Calculated properties

Compound & Space group & System & Theory & Remark & CQ(⁹¹Zr) [MHz] \\
\hline
monoclinic ZrO2 & P21/c & Cr on Zr's site, charge +1, spin 1/2, about C1 symmetry, nucleus: Zr with 7 O at 2.03 to 2.30 Å, 3.13 Å from the atom with the most spin & DD-PBE0 on HSE06 geometries & not checked against measurements & -23.1 \\